r2SCAN+U gives NaNiF4 (P312) a formation energy of -2.28 eV per atom.
PBE+U gives MgMnO2 (C2/c) a formation energy of -2.44 eV per atom.
r2SCAN meta-GGA gives ThSiTe (I4/mmm) a formation energy of -1.01 eV per atom.
r2SCAN+D4 gives La2CI2 (R-3m) a formation energy of -1.11 eV per atom.
r2SCAN+rVV10 gives Tl2PtBa (R-3m) a formation energy of -0.41 eV per atom.
r2SCAN+rVV10 gives Al2Te5 (C2/m) a formation energy of -0.38 eV per atom.
r2SCAN+U gives NiPtO4H2 (Fdd2) a formation energy of -1.05 eV per atom.
r2SCAN meta-GGA predicts that Ti2Sr3Ge3O11 (Cmmm) has a formation energy of -2.65 eV per atom.
r2SCAN meta-GGA gives cadmium sulfate (Cmcm) a formation energy of -1.53 eV per atom. Measurements on CdSO4 (Pmn21) find a formation enthalpy of -222.22 kcal/mol (291 K).
r2SCAN meta-GGA gives In2PtEu (Cmcm) a formation energy of -0.83 eV per atom.
r2SCAN meta-GGA gives NiMn2Li3P3 (P4/nmm) a formation energy of -0.71 eV per atom.
GGA-PBE gives Ta2ZrNiO8 (P2) a formation energy of -2.61 eV per atom.
r2SCAN+rVV10 predicts that K2NiF4-type calcium orthogermanate (I4/mmm) has a formation energy of -2.78 eV per atom.
r2SCAN+U predicts that CuCoSe2O6 (P2_1/c) has a formation energy of -0.97 eV per atom.
r2SCAN+U predicts that MoVY2O7 (Imma) has a formation energy of -3.08 eV per atom.
r2SCAN meta-GGA predicts that K2Tl4C3O9 (Cm) has a formation energy of -1.43 eV per atom.